| formula | symmetry | functional | result |
|---|---|---|---|
| HgIn4As4Te | No. 160 | r²SCAN | density 6.063 g/cm³; mean distance to the nearest neighbour 2.655 Å; lattice constant a 4.365 Å; lattice constant c 54.14 Å; mean distance from the Te site to its 4 nearest neighbours 2.834 Å |
| FrKCl2 | R-3m | vdW-DF2 | volume 38.8 Å³ per atom |
| KRbSiF2Cl4 | Cm | r²SCAN | volume 23.9 Å³ per atom |
| RbBiIn2Cl6 | No. 146 | PBEsol | hole mass (harmonic mean over directions) 2.092 m_e; shear modulus (Hill average) 2.25 GPa; Young's modulus (Hill average) 6.41 GPa; elastic constant C11 21.77 GPa; elastic constant C12 19.01 GPa |